compound; system; method; remark; harmonic O-H stretching frequency [1/cm]; O–H distance [Å]; QB(H) [e]
interstitial H in amorphous InGaZnO4; charge -1, as a hydroxyl whose O is bonded to In at 2.19 Å, In at 2.27 Å, with the next O 1.92 Å from H; r2SCAN; "a learned potential made the glass; this method's wavenumbers just missed their lab check"; 3420; 0.981; 0.59